Compound, Symmetry, System, Theory, Remark, Result
S1 Ta2, No. 129, NSP calculation, r2SCAN+rVV10, -, theoretical density 12.90 g/cm^3; E_coh 7.28 eV/atom; density of states at the Fermi energy 0.612 per eV per atom
YPdAu2, Pmmn, -, r²SCAN, -, cell volume per atom 19 Å³ per atom
Co1 W1(11-22) surface, No. 194, NSP calculation, PBEsol, -, γ_surf 3.6 J m-2
CaLa8Sc7O24, P-1, -, PBEsol, -, compression modulus 156 GPa
Co3 Mn4(21-31) surface, No. 148, -, r²SCAN, -, γ_surf 2.2 J m-2
Ag24S8ClF7, R3, -, HSE06, -, calculated minimum direct band gap 1.76 eV
La4Ga2O, I4/mmm, -, r2SCAN+rVV10, -, elongation of the equilibrium morphology 1; degree of flatness of the equilibrium particle shape 1.07; percentage of total facet area from the dominant form in the equilibrium morphology 26 %; Wulff-averaged surface energy 0.93 J m-2; energy of formation for a particle 5 nanometres in size -1.040 eV/atom; Wulff crystal sphericity 0.96
Ga1 Ir1 Th1(21-31) surface, No. 189, -, r²SCAN, -, γ_surf 1.5 J m-2
Ag2 B1 Ga1 S4, No. 82, -, HSE06, -, heat of formation -0.5 eV/atom
ordered Ga0.5Al0.5N, No. 33, -, HSE06, -, magnetic moment per atom 0.0 Bohr magnetons per atom
Hf16 N16 Sc7 Ti1, No. 69, -, r²SCAN, -, shear modulus of elasticity 114 GPa; modulus of elasticity 283 GPa
In1 Mo6 Rb1 Se6, No. 174, -, r²SCAN, -, heat of formation -0.7 eV/atom
MnNi2, I41/amd, (116) surface, r²SCAN, "on (116), C next to Mn, H to Mn and Ni", r2SCAN activation energy for dissociation of adsorbed CH4 1.00 eV; CH4 dissociation barrier starting from the gas-phase molecule at the r2SCAN level 0.935 eV; r2SCAN transition-state energy for CH4 dissociation 0.93 eV
C2 Ga1 Zr4, No. 63, -, r²SCAN, -, shear modulus of elasticity 103 GPa; modulus of elasticity 254 GPa
ordered CdSe0.5S0.5, No. 156, -, a fit to the RPA's screening (on r2SCAN's bands), -, inverse screening radius 1.20 Å⁻¹
ordered Ba2.5Sr0.5Ir2O9, No. 5, -, HSE06, -, calculated minimum direct band gap 2.34 eV
W2N, P63/mmc, (10-10) surface, r2SCAN+rVV10, -, γ_surf 3.4 J m-2
Bi4Cu4W7O29(SeO3), P1, -, HSE06, -, calculated minimum direct band gap 1.40 eV; theoretical density 7.59 g/cm^3; signed distance to the hull of all other phases (positive above) 49 meV/atom
Zr2ZnAs, Amm2, -, r²SCAN, -, theoretical density 7.20 g/cm^3; signed distance to the hull of all other phases (positive above) 56 meV/atom; E_coh 4.77 eV/atom; density of states at the Fermi energy 0.55 per eV per atom
Se4 Sn1 Zn2, No. 121, -, HSE06, -, calculated minimum direct band gap 1.99 eV; calculated band gap with SOC 1.87 eV
ordered W0.6875Mo0.3125, No. 6, -, BEEF-vdW, -, theoretical density 16.16 g/cm^3; signed distance to the hull of all other phases (positive above) 6 meV/atom; density of states at the Fermi energy 0.50 per eV per atom
Er1 Ga2 Ni1, No. 63, -, r²SCAN, -, heat of formation -0.7 eV/atom
C2 Hf1 Mo1, No. 160, -, r²SCAN, -, compression modulus 294 GPa
Co7 Pt1, No. 225, -, r²SCAN, -, maximum on-site magnetic moment 2.04 Bohr magnetons; magnetic polarization J 1.74 T; magnitude of the spin polarisation P at the Fermi energy 68 %; FM stabilisation energy against the most favourable competing order 128 meV per magnetic atom